First-principles data

Compound, Space group, System, Functional, Remark, Energy of substitution [eV]
B2 TiRu, Pm-3m, "Ni substituting for Ru, 1 in 16", DFT (LDA), doubtful: it includes the strain energy of another functional's geometry, 0.95
rutile germanium dioxide, P4₂/mnm, "iridium-for-germanium substitution, substitution level 1/8", r²SCAN+D3(BJ), -, 3.37
AgBS2, R3c, "As substituting for S (4-fold site), 1 in 12", PET-MAD-S 1.6 (machine-learned potential), -, 1.90
α-titanium aluminum carbide 312, -, "magnesium-for-titanium substitution (6-fold site), substitution level 1/24", DFT (LDA), doubtful: it includes the strain energy of another functional's geometry, 4.32
ordered Hf₀.₅Zr₀.₅Ge, Pmc2₁, "arsenic-for-germanium substitution (next to 2 Ge, 4 Hf and 3 Zr), substitution level 1/16", PET-OMat-S (machine-learned potential), -, -0.02
hcp Fe, P63/mmc, "Ir substituting for Fe, 1 in 36", DFT-r2SCAN, doubtful: it includes the strain energy of another functional's geometry, -4.55
ferroelectric LiNbO3, R3c, "Pt substituting for Li, 1 in 14", WC, doubtful: it includes the strain energy of another functional's geometry, 6.91
Zr₂MoRh, P4/mmm, "tungsten-for-molybdenum substitution, substitution level 1/8", DFT-r2SCAN, -, 0.37
Ti₂W₃C₂N₃, P3m1, "sulfur-for-carbon substitution (next to 6 W), substitution level 1/8", r²SCAN+rVV10, doubtful: it includes the strain energy of another functional's geometry, 2.64
ordered Sn₀.₂₅Si₀.₂₅Ge₀.₅, Pmc2₁, "indium-for-tin substitution (site 2 of 2), substitution level 1/8", r²SCAN+rVV10, doubtful, 0.26
In3S4, I41/amd, "Ru substituting for In (6-fold site), 1 in 12", DFT-r2SCAN, doubtful: it includes the strain energy of another functional's geometry, -0.70
V₆RuCo, Pm3̄, "nickel-for-cobalt substitution, substitution level 1/4", r²SCAN+rVV10, -, -0.09
BaGaBO₃F₂, P6₃/m, "zinc-for-gallium substitution, substitution level 1/6", SevenNet-l3i5 (machine-learned potential), -, 2.42
BaAu₂SiSe₄, I222, "antimony-for-silicon substitution, substitution level 1/4", DFT-r2SCAN, "doubtful: a missing or small moment may come from starting with too little spin, or none", 1.80
AgNCO, P2₁/m, "phosphorus-for-oxygen substitution, substitution level 1/8", HSE06+D3(BJ), doubtful: it includes the strain energy of another functional's geometry, 1.77
AuCuTeSe₃, P2₁/m, "niobium-for-tellurium substitution, substitution level 1/4", DFT-PBEsol, -, 1.81
Cd₂Hg₃ZnS₆, P3m1, "arsenic-for-sulfur substitution (site 5 of 6), substitution level 1/24", SevenNet-0 (machine-learned potential), -, 1.37
SrAgCuSi2, I-4m2, "Zn substituting for Ag, 1 in 5", DFT-r2SCAN, -, -0.34
ordered Mg₀.₂₅Cd₀.₂₅Hg₀.₅Se, I4̄2m, "gallium-for-cadmium substitution, substitution level 1/4", DFT-PBEsol, -, 0.46
BaPd₃Ge, Imma, "gold-for-palladium substitution (site 2 of 2), substitution level 1/18", optB88-vdW, doubtful: it includes the strain energy of another functional's geometry, 0.16
zirconium monotelluride (ZrTe), P6̄m2, "selenium-for-tellurium substitution, substitution level 1/18", SOGGA11, doubtful: it includes the strain energy of another functional's geometry, -0.36
B4PAs2Sb, R3m, "Si substituting for B (next to 4 As), 1 in 16", BEEF-vdW, -, 1.80
Zr₅Ge₄, P6₃/mcm, "tantalum-for-zirconium substitution (7-fold site), substitution level 1/20", PET-OMat-S (machine-learned potential), -, 1.13
SrInB₂O₆, R3̄, "cadmium-for-indium substitution, substitution level 1/4", DFT-r2SCAN, -, 3.18
TaPtSSe₃, P3m1, "antimony-for-selenium substitution (site 3 of 3), substitution level 1/12", rVV10, -, 0.68
Sb6S2Te7, C2/m, "P substituting for Te (site 2 of 4), 1 in 21", PET-OMat-S (machine-learned potential), -, 0.92
alpha2-trititanium aluminide, -, "molybdenum-for-titanium substitution, substitution level 1/18", TM, -, 0.21
ScTa₂Al₄, I4/mmm, "zirconium-for-tantalum substitution, substitution level 1/8", r²SCAN-L, doubtful: it includes the strain energy of another functional's geometry, 0.12
TiCoAs, Pnma, "zirconium-for-titanium substitution, substitution level 1/8", DFT-HSE06, doubtful: it includes the strain energy of another functional's geometry, -0.12
RuNi₂Al₃, P3̄m1, "germanium-for-aluminum substitution (next to 6 Ni and 2 Ru), substitution level 1/18", DFT-PBEsol, -, 0.92
Ta₂Ni₃, P4/nmm, "vanadium-for-tantalum substitution (10-fold site), substitution level 1/16", DFT-PBEsol, -, 0.51
Ca₄MgAg₅, P4/mmm, "strontium-for-calcium substitution (8-fold site), substitution level 1/16", vdW-DF2, doubtful: it includes the strain energy of another functional's geometry, 0.16